Calculated properties

crystal	case	method	remark	result
silicon	zinc–zinc defect pair (Zn_Si–Zn_Si), energetically preferred configuration in each charge state	DD-r2SCAN	the spin is unsure	lowest eigenvalue of the elastic dipole tensor in charge state 0 (positive for lattice expansion) -3.0 eV; intermediate eigenvalue of the elastic dipole tensor in charge state 0 (positive for lattice expansion) 6.3 eV; largest principal value of the elastic dipole tensor in charge state 0 (positive for lattice expansion) 6.3 eV
sapphire (aluminum oxide)	gallium–fluorine defect pair (Ga_Al–F_O), energetically preferred configuration in each charge state	DD-r2SCAN	not checked against measurements	algebraically smallest eigenvalue of P_ij, the elastic dipole tensor, in the +1 charge state with E_F at the valence-band edge (positive if the crystal expands) 2.3 eV; intermediate principal value of the elastic dipole tensor (positive = expansive) for charge state +1, Fermi level at the VBM 6.3 eV; highest principal component of the elastic dipole tensor, P_max (charge state +1, Fermi level at the valence band maximum, positive for expansion of the host) 12.0 eV